Hf2Se, (0001)-oriented film, thickness of about 12 Å, with substitution of the outermost Hf by Sn; r2SCAN (remark: doubtful); vacuum work function: 3.24 eV
spinel GeCu2O4 (space group I41/amd), selenium at the oxygen position, 1 in every 16 substituted; BEEF-vdW (remark: doubtful: it includes the strain energy of another functional's geometry); substitutional energy: 2.78 eV
Zr2Sn3S10 (space group P-3m1), neutral sulfur antisite on the tin site (site 2 of 2), 45-atom cell, chemical potentials of the pure elements; LDA (remark: doubtful: it includes the strain energy of another functional's geometry); defect formation energy: 2.40 eV
γ′-TiCo3, magnesium at the titanium position, 1 in every 8 substituted; PBEsol; density of electronic states g(E) within roughly 0.4 eV on either side of the Fermi level: 1.253 states/eV per atom
PtGe2 (space group Fm-3m); optB88-vdW; density of electronic states g(E) within roughly 0.2 eV on either side of the Fermi level: 0.457 states/eV per atom; mean Fermi speed: 7.278 10⁵ m/s
InGa2N2As (space group P3m1), neutral arsenic antisite on the indium site (site 1 of 2), 48-atom cell, chemical potentials of the pure elements; r²SCAN+D4 (remark: doubtful); defect formation energy: 2.98 eV
Cs2PdH4 (space group P42/mnm); PBEsol; E_f: -0.32 eV per atom
La2Y2Sn2O (space group I4/mmm), neutral O vacancy, 35-atom cell, from the pure elements; PBEsol; defect formation energy: 6.48 eV
NaLiMnI3Br (space group P1); r²SCAN+rVV10; E_f: -1.41 eV per atom
Zr3NbN3 (space group Cmcm); BEEF-vdW (remark: doubtful: it includes the strain energy of another functional's geometry); E_f: -1.38 eV per atom
BaNiF6 (space group R-3m); r2SCAN; E_f: -2.78 eV per atom
(11-20) Ba4CaTe5 surface (space group R-3m), thickness t = 9.6 Å; HISS; calculated minimum direct band gap: 2.677 eV
Ta3Nb5N12 (space group Pm); HISS; calculated VBM–CBM gap: 0.00 eV
MgAg2Al2 (space group P-1); r2SCAN; unit cell dimension a: 3.006 Å; cell parameter along the b axis: 4.481 Å; lattice constant c: 6.952 Å; crystal density: 5.619 g/cm3; ⟨dNN⟩: 2.724 Å; average nearest-neighbor distance around Ag (CN = 11): 2.876 Å
La2PdAgSb4 (space group P-4m2), lithium at the palladium position, 1 in every 4 substituted; PBEsol; density of electronic states g(E) within roughly 0.4 eV on either side of the Fermi level: 0.470 states/eV per atom
Hf10NiPd (space group C2/m); SevenNet-0 (machine-learned potential) (remark: doubtful: it relaxed to a cell whose proportions differ from the given one's by over 8%); Hill-averaged shear modulus GH: 16.92 GPa; Young's modulus (Voigt–Reuss–Hill average): 48.30 GPa; Γ-point frequency of the computational cell's topmost phonon branch: 170.0 cm⁻¹; Hf5Pd–Hf5Ni mixing energy (Cmmm endmembers as reference): 0.372 meV atom⁻¹; Poisson's ratio νH in the Hill approximation: 0.427; longitudinal sound velocity vl (polycrystalline): 3.200 km/s